crystal; space group; theory; result
tetragonal Nb4V12BeSiB8; P4/mcc; r2SCAN meta-GGA; net spin moment 0.00 Bohr magnetons per atom
hexagonal TaMoMn4; P6_3mc; r2SCAN meta-GGA; "ρ_calc 9.81 g/cm³; formation energy ΔEcp relative to the most competing phases 61 meV atom⁻¹; cohesive energy (E_coh) 4.43 eV per atom; DOS at EF 0.68 per eV per atom"